Computed values

heterostructure of monolayer HfS2 on polar monolayer CuInP2Se6, √3×√3 on 1×1, 30° rotation, polar layer bearing the strain, dipole-toward-HfS2 state minus dipole-away-from-HfS2 state
functional: optB86b-vdW
remark: not checked against measurements; rough, as the gap is nearly or fully closed; sensitive to the choice of valence shells
change in energy: -0.43 meV/Å²